{"compound": "MoRu2Ni", "system": "(100) film, ~8 Å thick ({11-20} of the parent hexagonal lattice), outermost Ni replaced by Co", "method": "r2SCAN", "total magnetic moment per atom [Bohr magnetons per atom]": 0.2}
{"compound": "Hf8Ru2CoRh", "space_group": "I4/mmm", "method": "rVV10", "total magnetic moment per atom [Bohr magnetons per atom]": 0.1}